DFT results

Q: What does spin-polarised G₀W₀@HSE06 give for rock-salt CoO (Fm-3m)?
A: The HSE06+G0W0 offset of the lowest empty d level above the conduction band minimum is 0.69 eV.

Task: estimate the spin-polarised G₀W₀@HSE06 result for rhombohedral FeO3V (R-3) (start: HSE06).
Answer: HSE06+G0W0 offset of the lowest empty d level above the conduction band minimum 0.00 eV

Task: estimate the spin-polarised G₀W₀@HSE06 result for spinel cobalt ferrite (start: HSE06).
Answer: HSE06+G0W0 offset of the lowest empty d level above the conduction band minimum 0.00 eV

Q: What does spin-polarised G₀W₀@HSE06 give for orthorhombic Al2CoFe3O8 (Imm2) (start: HSE06)?
A: The HSE06+G0W0 offset of the lowest empty d level above the conduction band minimum is 0.00 eV.